DFT results

compound, space group, system, theory, remark, result
ScAlN2, R-3m, at 2.5 GPa, GAM, -, lowest zone-center optical phonon frequency (negative if imaginary) 185.0 cm-1
NaAlS2, C2/c, on the lattice of InAlS2, DFT-HSE06, -, lowest zone-center optical phonon frequency (negative if imaginary) 29.90 cm-1
Cu2SnCl6, R3, ε_biax = -1.5% in the (0001) plane, rVV10, -, lowest zone-center optical phonon frequency (negative if imaginary) 62.14 cm-1
GdNi2B2C, I4/mmm, -, DFT-PBEsol, -, lowest zone-center optical phonon frequency (negative if imaginary) 124.0 cm-1
MnHgSeTe, P3m1, -, PET-OMat-S (machine-learned potential), not the ground state, lowest zone-center optical phonon frequency (negative if imaginary) 18.45 cm-1
MoCu2Ni, P4/mmm, fixed MoRu2Ni cell, HSE12s, -, lowest zone-center optical phonon frequency (negative if imaginary) 148.3 cm-1
TiMnTe4, P-3m1, -, rVV10, -, lowest zone-center optical phonon frequency (negative if imaginary) 24.74 cm-1
Y3Sc2GaN6, P3m1, -, DFT-PBEsol, -, lowest zone-center optical phonon frequency (negative if imaginary) 69.51 cm-1; average κ_L at 300 K 4.156 W/m-K; κ_ph(300 K) perpendicular to the c axis 4.670 W/m-K; lattice thermal conductivity (κ_xx + κ_yy + κ_zz)/3 at 300 K with one isotope per element 4.160 W/m-K